{"formula": "single Mo atom adsorbed on a pseudomorphic Co bilayer on Cu(100)", "xc": "transition-state theory on RPBE with PBEsol's prefactor", "remark": "not checked against measurements; functionals disagree on its spin; the added element's arrangement is assumed", "rate per path of hopping in the easiest direction (25 °C) [s⁻¹]": 310, "rate per path of hopping in the easiest direction (100 °C) [s⁻¹]": 28000, "rate per path of hopping in the easiest direction (250 °C) [s⁻¹]": 4.7e+06, "rate per path of hopping in the easiest direction (400 °C) [s⁻¹]": 8.2e+07}